Computed values

layered LiNbO₂; a fit to the RPA's screening (on r2SCAN's bands); screening wave vector: 1.44 Å⁻¹
Mg₂HgCdS₄ (#121); r2SCAN; average volume per atom: 24.0 Å3/atom
ZnGa₁₂As₂Te₁₃ (#8); r2SCAN+rVV10; average volume per atom: 29.1 Å3/atom
Na₁₀Cu₅Ti₄SnO₂₀ (#12); r2SCAN+U; average volume per atom: 10.8 Å3/atom
Mg₂TiO₃ (#164); r2SCAN (remark: only rough, in a semimetal); intermediate-to-maximum principal plasma frequency ratio: 0.48
CdZnS₂ (#115); r2SCAN+rVV10; modulus of rigidity (G): 23 GPa; Young's modulus: 63 GPa
AlGeO₃ (#12); r2SCAN0; magnetization M: 0.00 μB per atom
Zn₂InAsSe₂ (#44), temperature: 300; r2SCAN+rVV10; lattice thermal conductivity along the c axis at 300 K (BTE, r2SCAN): 9.84 W/mK
Y₄Tc₆RuRh (#164); r2SCAN; average volume per atom: 18.1 Å3/atom
LaNiBi (#216); r2SCAN; magnetization M: 0.00 μB per atom
TlCuHfS₃ (#11), temperature: 900, bands: hse06, carriers: electrons, doping: 19; AMSET without the carriers' screening of phonons (r2SCAN's bands fitted to HSE06's, with spin-orbit coupling); AMSET-calculated electron mobility μe at 900 K: 2 cm² V⁻¹ s⁻¹; μe (AMSET, 900 K, second-best axis): 0.0 cm² V⁻¹ s⁻¹; POP share of the total electron scattering rate at 900 K (pure crystal): 97 %; inverse electron lifetime due to polar phonons in the impurity-free crystal at 900 K: 636.7 per ps; electron drift mobility μ computed using AMSET at a carrier density of 10¹⁹ cm⁻³ and 900 K: 2 cm² V⁻¹ s⁻¹; electrical conductivity at an electron concentration of 10¹⁹ cm⁻³ and 900 K (AMSET): 4 S/cm
In₄Sn₂RuSi₂O₉ (#139); r2SCANh; calculated lowest direct bandgap: 2.07 eV; calculated Eg (with SOC): 2.01 eV; calculated density: 6.80 g/cm³; ΔE vs. competing phases: 59 meV atom⁻¹
GaAlSi2As2 (P63mc); HSE06 with spin-orbit coupling where it matters, over all directions; electron band mass: 0.36 m_0
LiPtSbS₃ (#19); HSE06, on the structure from r2SCAN+rVV10; ε∞ (HSE06): 8.82
Cu₇Be₆ (#139); r2SCAN; modulus of rigidity (G): 78 GPa; Young's modulus: 200 GPa
La₃Au₃Bi₃As (#161), temperature: 900, bands: hse06, carriers: holes, doping: 19; phonons at Γ and the response to a field (r2SCAN); static dielectric constant εs (AMSET input): 35.6; effective polar-mode energy Epo: 12 meV